DFT results

* D019 Ti3In (P63/mmc), Sn substituting for In, 1 in 6: r2SCAN meta-GGA unit-cell parameter a 5.896 Å, lattice parameter c 4.767 Å, average of the 12 shortest interatomic distances from the doping site 2.936 Å, relative change in volume per atom -0.196 %
* wurtzite BP, Sn(B), 4.17% Sn doping: r2SCAN meta-GGA unit-cell parameter a 3.237 Å, lattice parameter c 5.344 Å, average of the 4 shortest interatomic distances from the doping site 2.356 Å, relative change in volume per atom 3.871 %